vdW-DF-cx predicts that YGa3 (111) (Pm-3m) (14.6 Å thick film) (remark: doubtful: it includes the strain energy of another functional's geometry) has a surface energy γ of 1.15 J/m2.
r2SCAN meta-GGA gives Ba2CN2Br2 (010) (C2/m) (4.6 Å thick film) a surface energy γ of 0.33 J/m2.
HSE06 hybrid DFT predicts that the (10-11) facet of SrO (strontium oxide) (P63/mmc) (14.9 Å thick film) has a surface energy γ of 0.98 J/m2.
r²SCAN+D4+SOC predicts that Cd3S2Te (010) (Fdd2) (6.4 Å thick film) (remark: doubtful: it includes the strain energy of another functional's geometry) has a surface energy γ of 0.44 J/m2.
r²SCAN+D3(BJ) gives ordered Mg0.2Cd0.2Hg0.6S (11-20) (R3m) (8.3 Å thick film) a surface energy γ of 0.47 J/m2.
HSE06 hybrid DFT gives the (010) surface of Sr2Cu (C2/m) (6.4 Å film) (remark: doubtful: it includes the strain energy of another functional's geometry) a surface energy γ of 0.50 J/m2.
r2SCAN meta-GGA gives Mn6Co5Ni (001) (Immm) (18.0 Å thick film) a surface energy γ of 2.43 J/m2.
SevenNet-l3i5 (machine-learned potential) gives the (100) surface of K3H2F (Immm) (7.7 Å film) a surface energy γ of 0.39 J/m2.
PBEsol+D3(BJ) gives InGa2Sb3 (110) (C2221) (12.0 Å thick film) (remark: doubtful: it includes the strain energy of another functional's geometry) a surface energy γ of 0.92 J/m2.
optPBE-vdW gives Ca4In3 (11-20) (R-3) (14.5 Å thick film) (remark: doubtful: it includes the strain energy of another functional's geometry) a surface energy γ of 0.74 J/m2.
When Fe2O3 (haematite, R-3c) is measured, the mean surface energy is 1.357 J/m² (surface free energy in vacuo). MACE-MPA-0 (machine-learned potential) gives Rh2O3(II)-type iron(III) oxide (100) (Pbcn) (10.3 Å thick film) a surface energy γ of 0.84 J/m2.
AM05 gives the (010) surface of Cs2Ge3Te5 (C2/m) (8.7 Å film) (remark: doubtful: it includes the strain energy of another functional's geometry) a surface energy γ of 0.20 J/m2.
HSE06 hybrid DFT gives the (11-20) facet of Ti2C (dititanium carbide) (P-3m1) (9.1 Å thick film) (remark: doubtful: it includes the strain energy of another functional's geometry) a surface energy γ of 2.83 J/m2.
HISS predicts that RbScO2 (110) (I-42d) (4.2 Å thick film) (remark: doubtful: it includes the strain energy of another functional's geometry) has a surface energy γ of 1.05 J/m2.
DFT (PBEsol) gives the (110) surface of Ir3CoSi2 (Pmc21) (10.4 Å film) a surface energy γ of 2.60 J/m2.
vdW-DF predicts that the (11-20) surface of BaNi2Ge (R-3m) (4.1 Å film) (remark: doubtful: it includes the strain energy of another functional's geometry) has a surface energy γ of 0.94 J/m2.
mBEEF predicts that BaMg2AuAg (100) (I4mm) (8.9 Å thick film) (remark: doubtful: it includes the strain energy of another functional's geometry) has a surface energy γ of 0.69 J/m2.
DFT (PBEsol) predicts that the (010) surface of Ga2AlAs3 (Cc) (6.9 Å film) has a surface energy γ of 0.61 J/m2.
HISS predicts that NiV2Se4 (010) (C2/m) (5.0 Å thick film) (remark: doubtful: it includes the strain energy of another functional's geometry) has a surface energy γ of 0.42 J/m2.
DFT (PBEsol) gives Sc7Co2S2 (010) (Imm2) (6.8 Å thick film) a surface energy γ of 2.00 J/m2.
PET-OMat-S (machine-learned potential) gives Ta8Nb3 (110) (C2/m) (8.9 Å thick film) a surface energy γ of 2.37 J/m2.
GAM gives Ca4Ag2ZnGa (11-20) (R-3m) (5.1 Å thick film) (remark: doubtful: it includes the strain energy of another functional's geometry) a surface energy γ of 0.67 J/m2.
LAK gives the (010) facet of PbHfO3 (lead hafnate) (P21/m) (8.6 Å thick film) (remark: doubtful: it includes the strain energy of another functional's geometry) a surface energy γ of 0.82 J/m2.
DFT-LDA gives stannite Cu2HgSiTe4 (100) (I-42m) (15.2 Å thick film) (remark: doubtful: it includes the strain energy of another functional's geometry) a surface energy γ of 0.90 J/m2.